Simulation summary

According to r²SCAN+rVV10, a freestanding (111)-oriented film of cubic HfO2 (P-43m, 5 cation layers thick) (with 2 × (O replaced by 2 F) on each face per 44 Å² cell) (remark: not checked against measurements; the film left that phase as it relaxed, and what it became depends on the search) has an average bond length of 4-fold coordinated surface O of 2.23 angstrom and an average Bader charge on surface O atoms bonded to 4 cations of -1.35 e.
At the r²SCAN+rVV10 level, a freestanding (111)-oriented Hf0.5Zr0.5O2 thin film 8 cation layers thick, cut from the ferroelectric orthorhombic Pca2_1 phase (polar axis c, Hf and Zr in alternate planes, with 1 × (F⁻ added on the positive face and O replaced by F on the negative face) per 45 Å² cell) (remark: not checked against measurements) shows a mean M–(μ_4-O) bond distance on the face with negative bound charge of 2.18 angstrom and a Bader charge averaged over O atoms bound to 4 cations on the face with negative polarization charge of -1.33 e.
According to r²SCAN+rVV10, a freestanding (111)-oriented ZrO2 thin film 5 cation layers thick, cut from the ferroelectric orthorhombic Pca2_1 phase (polar axis c, 1×2 cell, with 1 × (F⁻ added on the positive face and O replaced by F on the negative face) per 92 Å² cell) (remark: not checked against measurements) has a mean cation–O bond length for 4-coordinate O on the positively polarized surface of 2.19 angstrom and a mean Bader partial charge on oxygen atoms bridging 4 cations at the face toward which the polarization points of -1.36 e.